{"formula": "CuNi3Co2 (0001)", "sg": "P-3m1", "case": "12.1-Å-thick slab", "xc": "PBEsol", "electronic DOS in a window of about ±0.2 eV centered on the Fermi energy [states/eV per atom]": 1.230, "spin polarization P close to the Fermi level [%]": -74.91, "largest single-site spin moment (m_max) [Bohr magnetons]": 1.716}